First-principles data

According to r2SCAN, strontium lead lutetium oxide (SrPbLu$_2$O$_6$) [R3] has an enthalpy of formation of -2.9 eV per atom.

According to r2SCAN, intermetallic Nb$_2$Bi [I4/mmm] has an enthalpy of formation of 0.0 eV per atom.